Calculations on a neutral Sb vacancy (site 1 of 2) in InSbSeTe2 (Cm) (30-atom cell) with PBE+D3(BJ) (remark: doubtful) yield a M_tot per cell of 0.318 μB and a maximum spin magnetic moment on a single atom of 0.044 μB.
Calculations on O substituting for N (next to 4 Co and 2 Ni) in Co3Ni3Cd2N2 (Pmmm) (25% O) with HSE06 hybrid DFT yield a M_tot per cell of 9.504 μB and a maximum spin magnetic moment on a single atom of 1.754 μB.